According to hybrid DFT (HSE06), WAl$_{3}$ [I4/mmm] has an electronic DOS in a window of about ±0.4 eV centered on the Fermi energy of 0.530 states/eV per atom.
According to DFT-PBEsol, Nb$_{2}$MoWPt$_{2}$Al$_{10}$ [Fmm2] has a volume of 15.2 Å^3/atom.